DFT results

With r2SCAN meta-GGA, we obtain for SrNi4Sb12 (Im-3) a Sb quadrupolar asymmetry parameter ηQ of 0.57, an unsigned quadrupole coupling constant (QCC) of Sb of 113 MHz and a highest zero-field quadrupole resonance frequency of the Sb nuclei of 32.0 MHz.

Calculations on MnV2O6 (P-31m) with r2SCAN+SOC yield a MCA constant of -0.16 MJ/m³ and a magnetic anisotropy energy (MAE) of -0.092 meV per magnetic atom.

Calculations on ordered IrGe0.5Si0.5 (Pmn21) with r2SCAN meta-GGA yield an Ir 5d contribution to N(EF) in states per eV per Ir atom of 0.59, a Ge 4s contribution to N(EF) in states per eV per Ge atom of 0.052, a Ge 4p contribution to N(EF) in states per eV per Ge atom of 0.30 and a Si 3p contribution to N(EF) in states per eV per Si atom of 0.27.

Calculations on BaNi6Ga4 (P-6m2) with r2SCAN meta-GGA yield a formation energy of -0.2 eV per atom.

With r2SCAN meta-GGA, we obtain for La3Ag2Au9 (Immm) an imaginary part of the dielectric constant due to interband transitions at 3 eV of 9.3 and an imaginary part of the dielectric constant due to interband transitions at 5 eV of 7.2.

With r2SCAN meta-GGA, we obtain for lutetium niobate (P2/c) an O 2p orbital occupancy per atom of 4.9 and an O 2p-band center vs. VBM (occupied states) of -2.34 eV.

With r2SCAN meta-GGA, we obtain for BaZnGe (P-6m2) a real part of the relative permittivity at 633 nm of -1.8 and an imaginary part of the dielectric constant at a wavelength of 633 nm of 11.

With r2SCAN meta-GGA, we obtain for PrPd2Ge (Pnma) a shortest Pd–Ge distance of 2.55 angstrom and a shortest Pr–Pd distance of 3.06 angstrom.